Simulation summary

According to r2SCAN meta-GGA, a Ga atom (bonded to 4 O; 2.58 Å from the defect) at an O vacancy (charge +2; the missing O was bonded to 1 In and 2 Ga; nearest metals In at 2.5 Å, Ga at 2.6 Å, Ga at 2.8 Å, Zn at 3.3 Å and Zn at 3.3 Å) in amorphous InGaZnO4 of low density (4.75 g/cm³) (remark: not checked against measurements; a learned potential made the glass; without the cell's charged background, about 0.2 eV higher per unit of positive charge; with the core hole its sign may differ) has an initial-state Ga 1s core-level binding energy shift relative to the Ga average in the defect-free film of 0.47 eV and a Ga 1s BE shift (initial state only, same atom, defective minus pristine) of 0.41 eV.